{"compound": "m-hafnium(IV) oxide", "system": "Nb atom occupying a Hf lattice site, charge 0, spin 1/2, about C1 symmetry, nucleus: Hf with 7 O at 2.04 to 2.24 Å, 3.41 Å from the atom with the most spin", "method": "DD-PBE0 on HSE06 geometries", "∫(ρ↑ − ρ↓) dV over the atom's Voronoi cell [electrons]": 0.006}
{"compound": "gas-phase ligand exchange AlHF2 + AlH3 → 2 AlH2F", "method": "ωB97X-D3(BJ)", "R_Al–F (reacting bond in reactant 1) [Å]": 1.65, "Mayer bond index for the Al-F bond that reacts in the first reactant": 1.11, "Hirshfeld charge q_Al in reactant 1 [e]": 0.72, "Al–H bond length (reacting bond, second reactant) [Å]": 1.59, "Al-H Mayer BO (reacting bond, reactant 2)": 0.95, "q(Al) (Hirshfeld, second reactant) [e]": 0.49}
{"compound": "amorphous phase of In-Ga-Zn-O with 3:2:1 cation stoichiometry", "system": "O atom (bonded to 2 In and 1 Ga; 3.79 Å from the defect) at an O vacancy holding one H (charge -1; as H on metal; the missing O was bonded to 1 In and 2 Ga; nearest metals Ga at 1.8 Å, In at 2.4 Å, Ga at 2.8 Å, In at 3.4 Å and Ga at 3.5 Å)", "method": "LAK on r2SCAN geometries", "remark": "such values missed their lab check; a learned potential made the glass; it may ionize in a larger cell; metals trap two of the electrons, and in HSE06 such forms are almost never as stable as charge +1", "¹⁷O C_Q [MHz]": 3.94}
{"compound": "bare Re(0001) facet", "system": "reaction N2H4 → NH2* + NH2* (dissociative adsorption), 1.05 nm² cell", "method": "r2SCAN+rVV10", "difference in zero-point energy between the transition state and the adsorbed state [eV]": -0.11, "ΔZPE of the transition state relative to the separated reactants [eV]": -0.03, "ZPE(adsorbed state before reaction) − ZPE(separated reactants) [eV]": 0.08, "ΔE_ZPE of the product state, referenced to the separated reactants [eV]": -0.03}
{"compound": "4H-carborundum", "system": "vacancy–Cl defect pair (Vac_{Si}–Cl_{C}), in its lowest form at each charge", "method": "DD-r2SCAN", "remark": "not checked against measurements", "lowest of the three principal elastic dipole components, charge -1, Fermi level pinned to the VBM (positive = lattice dilation) [eV]": 4.6, "intermediate principal component of the defect elastic dipole in charge state -1, Fermi energy at the valence-band maximum, positive for a defect that expands the host [eV]": 13.6, "elastic dipole tensor, max. principal value (q = -1, EF at VBM, > 0 for expansion) [eV]": 16.7}
{"compound": "the product complex of the gas-phase ligand exchange Hf(CH3O)(CH3)3 + Al(CH3)3 → Hf(CH3)4 + Al(CH3O)(CH3)2", "system": "singlet", "method": "ωB97X-D3(BJ)", "separation of the aluminum and oxygen atoms between which the reaction forms a bond [Å]": 1.86, "Mayer bond order of the Al–O bond formed in the reaction": 0.53}
{"compound": "cassiterite (tin(IV) oxide)", "system": "S atom occupying an O lattice site, charge +1, spin 1/2, about C2v symmetry, nucleus: Sn with 5 O at 1.91 to 2.08 Å and 1 S at 2.36 Å, 2.36 Å from the atom with the most spin", "method": "r2SCAN on HSE06 geometries", "remark": "this charge is never the stable one; the isotropic part lacks core polarization", "Fermi contact term of the ¹¹⁹Sn hyperfine interaction [MHz]": 103, "anisotropic ¹¹⁹Sn hyperfine coupling constant b (A∥ = a + 2b) [MHz]": 3.83}
{"compound": "(111) surface of TiN with a full NH overlayer where the next nitrogen layer would lie", "system": "O atom (in HO2; bonded to O, and to Ti of the surface) of reacted O3 (split into HO2 (with H from the slab, on Ti) and O (on Ti)), coverage 1.08 per nm²", "method": "RPBE ΔSCF on r2SCAN+rVV10 geometries", "remark": "its lab check passed, but had no case like this; an idealized termination; other products may be lower", "binding energy of the O 1s photoemission line (zero at the Fermi level, calibrated using one measured line) [eV]": 530.85}